Q: What does r2SCAN give for an Co atom dissolved interstitially in amorphous La2O3 (charge state +1, averaged over the lowest-energy site in each cell) (remark: this method missed its lab check; a learned potential made the glass)?
A: The first-neighbour distance of the Co atom is 1.77 Å.